DFT results

CuAu-type InGaAs$_2$, Au$_\text{Ga}$ defect, 0 charge state, (001) monolayer superlattice of In and Ga planes approximating the largely random alloy | r2SCAN (remark: such values missed their lab check; one k-point can split like atoms by about 0.3 eV) | initial-state As 3d binding-energy shift from the perfect crystal (one atom 2.5 Å from the defect's centre, the 3rd highest in value of 3 sorts there): -0.02 eV | initial-state As 3d binding-energy shift from the perfect crystal (mean over 2 atoms 2.5 Å from the defect's centre, the 2nd highest in value of 3 sorts there): 0.07 eV | initial-state As 3d binding-energy shift from the perfect crystal (one atom 2.5 Å from the defect's centre, the highest in value of 3 sorts there): 0.18 eV | initial-state As 3d binding-energy shift from the perfect crystal (one atom 4.9 Å from the defect's centre): -0.05 eV